We ran r²SCAN on an extra Al atom in amorphous Ru50Ta50 (relaxed from the largest voids, mean over sites) (remark: a learned potential made the glass) and found that its Bader partial charge of aluminum at the transition state of the lowest-activation-energy hop is 1.45 e, its Al Bader volume in the transition state for the lowest-barrier migration hop is 8.1 Å³, its m_Al at the transition state (TS) of the lowest-barrier hop is 0.0 Bohr magnetons and its closest-atom distance from Al at the transition state of the lowest-barrier diffusion hop is 2.40 Å.
We ran r²SCAN on interstitially incorporated Al in amorphous TeO₂ (charge +3, mean over cells) (remark: a learned potential made the glass) and found that its Bader charge of Al at the start of migration is 2.58 e, its total spin moment at the initial state (IS) of the hop is 0 Bohr magnetons, its nearest-neighbour distance of Al in the initial state of migration is 1.76 Å and its lattice strain energy of the amorphous network before the migration jump is 5.55 eV.
We ran r²SCAN on r²SCAN+rVV10 geometries on a surface Al atom (bonded to 3 O, and to O of the adsorbate; 0.3 Å above the adsorbate-free surface's top heavy atom) beside intact adsorbed MeOH on bare (0001) surface of α-Al₂O₃ (coverage 0.73 per nm²) and found that its atoms-in-molecules (AIM) charge on Al in the ground state is 2.48 e and its Bader charge of Al with the core hole (hole charge included) is 2.97 e.
When an Al atom (bonded to 8 Ti at 2.65 to 2.92 Å; in the electrode's outer plane) in a stack of amorphous HfO₂ capacitor with Ti₃AlC(001) electrodes is calculated with r²SCAN (remark: one small model of the interface; the stack's own moments are left out), the aluminum net charge from Bader partitioning of the ground-state density is -1.15 e.